First-principles data

According to DFT (r2SCAN), CrPt$_{2}$Cd [P4/mmm] (+1.2% uniaxial strain along [110]) has a volume per atom of 15.7 Å^3/atom.